Computed values

In the lab, Li3Sb (hexagonal, P63/mmc) shows an electron affinity of 2.9 eV (n-type). Calculations on the (110) facet of cubic Li3Sb (film 18.5 angstroms in thickness) with TPSS yield a conduction band minimum below the vacuum level of 2.9 eV.
With DFT-PBEsol, we obtain for Cu2CdTiS4 [I-42m] a C33 of 100.3 GPa and a C44 of 20.73 GPa.
Calculations on ZrSn2PtSe8 [P2/m] with r2SCAN+D3(BJ) yield a cell parameter a of 6.182 angstrom, a b of 7.481 angstrom, a length of lattice vector c of 6.595 angstrom, a calculated density of 6.291 g/cm3, an average nearest-neighbor distance of 2.600 angstrom and a conventional unit cell angle β of 90.54 °.
With DFT-r2SCAN, we obtain for Ga1 In1 Te5 [I-4] a hole conductivity effective mass (directional harmonic mean) of 0.491 m0.
Calculations on the (11-20) facet of Ag1 Hg2 In1 Y4 [R-3m] (film 5.2 angstroms in thickness) with DFT (LDA) (remark: doubtful: it includes the strain energy of another functional's geometry) yield a surface energy γ of 1.3 J m⁻².
Calculations on a Ta-for-Nb substitution (site 1 of 3) in Nb3 W1 [Pmmm] (biaxial ε∥ = -0.8% in (100) ({110} in cubic indices), 8.33% Ta) with DFT-PBE yield an electronic density of states near the Fermi level (within about 0.4 eV) of 0.969 states/eV per atom.
Calculations on Ni1 Ru2 Si6 [Immm] with DFT-r2SCAN yield a volume per atom of 14 Å^3/atom.
With DFT-PBEsol, we obtain for a neutral O-site vacancy (site 2 of 3) in Ce1 O1 S1 [P3m1] (36-atom supercell, referenced to the pure elements) a ΔEf of 4.8 eV.
Calculations on an Ag-for-Hg substitution (site 1 of 2) in ordered Hg0.5Zn0.5S [P3m1] (substituted fraction x = 1/8) with PBE+D4 (remark: doubtful: the moment doesn't fit the electron count, so bands are partly filled on this k-mesh) yield a theoretical width of the largest electronic gap close to EF of 0.261 eV and a theoretical energy gap between occupied and unoccupied states of 0.000 eV.
Calculations on a Cl-for-Se substitution in antifluorite Li2Se (substituted fraction x = 1/16) with BLYP (remark: doubtful) yield a net spin magnetic moment per cell of 0.000 Bohr magnetons and a largest single-site spin moment (m_max) of 0.000 Bohr magnetons.
Calculations on a neutral Ga-site vacancy (site 3 of 3) in Al1 Ga3 In2 P6 [P1] (24-atom simulation cell) with DFT-PBE (remark: doubtful) yield a net spin magnetic moment per cell of 0.210 Bohr magnetons and a largest single-site spin moment (m_max) of 0.049 Bohr magnetons.
With SCAN, we obtain for Sc3GaO6 [R-3] (remark: doubtful: it includes the strain energy of another functional's geometry) an E_form of -3.4 eV atom⁻¹.